reaction Ir(MeCp)(chd)* → Ir(chd)* + (MeCp)* on Ir(111) precovered with 7.4 O per nm², 1.61 nm² cell, chd: 1,3-cyclohexadiene | harmonic transition-state theory on rev-vdW-DF2 (remark: this method missed its lab check on clean surfaces' barriers; an adsorbed state may be short-lived; the path may rise further; only an estimate, as no saddle converged; may be too fast, as any rise to the separated fragments isn't counted) | log10 of the rate constant of the forward reaction in s⁻¹ at 200 °C 2.8 | log10 of the rate constant of the forward reaction in s⁻¹ at 300 °C 4.6 | log10 of the rate constant of the forward reaction in s⁻¹ at 400 °C 5.8